Computed values

Calculations on ZrHf3O8 (Amm2, orthorhombic) with PBEsol (remark: without LO-TO splitting) yield a maximum zone-center phonon frequency (no LO-TO splitting) of 674 cm^-1.